Simulation summary

According to rMS-RPBEl, RbKSeS (space group P3m1) has an average electron effective mass of 0.48 m_e.
According to MGGAC, Li2LaYSe4 (space group P2/m) (remark: doubtful) has an average electron effective mass of 0.51 m_e.
At the TASK level, K2AuCuTe2 (space group C2/m, No. 12) shows an average electron effective mass of 0.47 m_e.
At the PBEsol level, Cs2TaNbO6 (space group R3m) shows an average electron effective mass of 1.48 m_e.
At the PBEsol+U level, Cu4Hg2SiGeS8 (space group Pm, No. 6) shows an average electron effective mass of 0.12 m_e.
According to PBEsol, NaLi2O3 (space group R32, No. 155) has an average electron effective mass of 0.71 m_e.
At the HSE12 level, RuSbAs (space group Pmn21, No. 31) shows an average electron effective mass of 0.56 m_e.
According to PBEsol+D3(BJ), SrLa2ZnO5 (space group I4/mcm) has an average electron effective mass of 0.87 m_e.
At the LDA level, CdZnSn2O6 (space group R3, No. 146) shows an average electron effective mass of 0.18 m_e.
According to PBEsol, CsHgInF6 (space group P312, No. 149) has an average electron effective mass of 0.72 m_e.
According to PBEsol, CsInRuH6 (space group P312, No. 149) has an average electron effective mass of 1.15 m_e.
According to r2SCAN, Ag2InGaO4 (space group P-6m2) has an average electron effective mass of 0.33 m_e.